First-principles data

* intermetallic Mg$_{4}$IrPtAl$_{2}$ (space group P$\bar{6}$m2), biaxially strained by +1% in the (0001) plane: DFT (PBEsol) average volume per atom 17.7 Å^3/atom
* Ta4AlGa (space group Cmmm): PET-OMat-S (machine-learned potential) bulk elastic modulus 169 GPa
* Zn$_{4}$Ag$_{4}$ScYSr$_{2}$ (space group C2/m), +3.38% shear, axes [001] and [010]: SevenNet-l3i5 (machine-learned potential) total energy per atom referenced to zero strain 1.642 meV/atom, τ 0.665 GPa
* Ta2Ge (space group I4/mmm): HSE06 hybrid DFT c$_{13}$ 116.8 GPa, c$_{33}$ 435.2 GPa, c$_{44}$ 86.89 GPa, Poisson's ratio (Hill) 0.282, polycrystalline longitudinal sound velocity 4.898 km s⁻¹, shear sound speed (polycrystalline) 2.698 km s⁻¹
* Al$_{7}$GaP$_{2}$As$_{6}$ (space group Pm): DFT-LDA (remark: doubtful) electron band mass 0.33 m0
* calcium ruthenium silver oxide Ca$_{2}$RuAgO$_{6}$ (space group R3): HSE06 hybrid DFT total magnetic moment per atom 0.10 μ_B/atom
* AlGa$_{2}$B$_{2}$As$_{5}$ (space group R3m): r2SCAN meta-GGA average volume per atom 19.1 Å^3/atom
* intermetallic HfRhGa (space group Pnma): SevenNet-l3i5 (machine-learned potential) Voigt–Reuss–Hill shear modulus 22.11 GPa, E$_{Hill}$ 62.70 GPa, Poisson's ratio (Hill) 0.418, polycrystalline longitudinal sound velocity 3.694 km s⁻¹, shear sound speed (polycrystalline) 1.387 km s⁻¹, Debye temperature from elastic constants 182.6 K
* intermetallic Co$_{4}$NiPt$_{4}$Cu (space group Cm), under an applied pressure of 3 GPa: HSE06 hybrid DFT average DOS within approximately ±0.2 eV of the Fermi level 0.339 states/eV per atom, degree of spin polarisation around E$_{F}$ -21.20 %, maximum atom-resolved spin moment 2.297 Bohr magnetons
* AlB$_{6}$P$_{7}$ (space group R3): DFT (PBEsol) average volume per atom 12.6 Å^3/atom
* intermetallic Fe$_{3}$Co$_{2}$Pt$_{6}$Ni (space group Amm2), under an applied pressure of 1.5 GPa: DFT (PBEsol) average volume per atom 13.1 Å^3/atom
* intermetallic SrAu$_{2}$Ga$_{2}$ (space group P4/nmm): r2SCAN meta-GGA average volume per atom 21.4 Å^3/atom